At the DFT-r2SCAN level, the (011̄2) MgSiF₆ surface (R3̄) shows an ionization energy of 10.1 eV.
According to DFT-r2SCAN, the (100) surface of PbIn2S4 (Pnma) has an ionization energy of 6.4 eV.
According to DFT-r2SCAN, the (01-12) surface of NaTaO3 (R-3c) has an ionization energy of 5.6 eV.
According to DFT-r2SCAN, the (110) surface of Sr2Fe2O5 (Ima2) has an ionization energy of 3.8 eV.
According to DFT-r2SCAN, the (101) surface of Hg2SbAs2P (P21) has an ionization energy of 4.6 eV.
According to DFT-r2SCAN, the (112̄2) YAlTeO₆ surface (P312) has an ionization energy of 6.8 eV.
According to DFT-r2SCAN, a (101̄0)-oriented surface of bromellite (BeO) has an ionization energy of 7.3 eV.
At the r2SCAN+rVV10 level, the (100) orthorhombic perovskite BaHfS₃ surface shows an ionization energy of 6.2 eV.
At the r2SCAN+rVV10 level, the (100) surface of CsAgSe (Cmcm) shows an ionization energy of 4.5 eV.
At the r2SCAN+rVV10 level, the (0001) LiSiSe surface (P3̄m1) shows an ionization energy of 3.6 eV.
At the r2SCAN+rVV10 level, the (101) Cd₄SiAs₄ surface (I4₁/amd) shows an ionization energy of 4.6 eV.
According to DFT-r2SCAN, the (100) KTaSb₂O₆ surface (Pa3̄) has an ionization energy of 4.9 eV.
At the r2SCAN+rVV10 level, the (011̄8) Cs₂HfGe₂O₆ surface (R3̄m) shows an ionization energy of 4.0 eV.
At the r2SCAN+rVV10 level, the (110) WOF₄ surface (I4) shows an ionization energy of 10.4 eV.
According to r2SCAN+U, the (211) Ba₂PtTiO₆ surface (Fm3̄m) has an ionization energy of 5.1 eV.
According to DFT-r2SCAN, the (0001) InNbO₃ surface (R3̄) has an ionization energy of 4.6 eV.
At the r2SCAN+rVV10 level, a (100)-oriented surface of (ClF₂)(PF₆) (C2/c) shows an ionization energy of 9.6 eV.
According to DFT-r2SCAN, the (112̄) Sr₂Br₃F₁₃ surface (P1̄) has an ionization energy of 7.9 eV.
According to DFT-r2SCAN, the (210) Ra₂HfTiO₆ surface (Fm3̄m) has an ionization energy of 5.2 eV.
At the r2SCAN+rVV10 level, the (010) KHTe surface (Pbca) shows an ionization energy of 4.7 eV.
At the r2SCAN+rVV10 level, the (001) KMgSb surface (P4/nmm) shows an ionization energy of 2.4 eV.
According to r2SCAN+rVV10, a (0001)-oriented surface of rucklidgeite (PbBi₂Te₄) has an ionization energy of 5.7 eV.
According to r2SCAN+rVV10, the (100) surface of MgZnSb4 (P21/c) has an ionization energy of 4.5 eV.
According to r2SCAN+rVV10, a (010)-oriented surface of claudetite (As₂O₃) (P2₁/c) has an ionization energy of 6.3 eV.
According to r2SCAN+rVV10, the (112̄0) ordered Ga₀.₇₅Al₀.₂₅As surface (P3m1) has an ionization energy of 5.4 eV.
At the DFT-r2SCAN level, the (010) Zn₄In₂As₃I₅ surface (Pmm2) shows an ionization energy of 5.6 eV.
At the r2SCAN+rVV10 level, the (112̄0) LaY₃Rh₃PtSbTe₃ surface (R3m) shows an ionization energy of 3.7 eV.
According to DFT-r2SCAN, a (101)-oriented surface of (SF₃)(BF₄) (Pnma) has an ionization energy of 8.9 eV.
According to r2SCAN+rVV10, the (101) surface of NbBO4 (I41/amd) has an ionization energy of 7.5 eV.
At the DFT-r2SCAN level, the (100) cubic RuTe₂ surface shows an ionization energy of 5.0 eV.
According to DFT-r2SCAN, the (0001) ScSiTe₃ surface (R3̄) has an ionization energy of 5.7 eV.
At the r2SCAN+rVV10 level, the (100) Pb₃Hf₂S₇ surface (Cmc2₁) shows an ionization energy of 5.5 eV.